Calculated properties

At the PET-OMAD, quasi-harmonic to first order (on a structure that the potential relaxed and DFT didn't) level, hexagonal Ag3AsCa3Ge2 (No. 189) shows a mean Grüneisen constant at 300 K using a machine-learned force field of 1.96.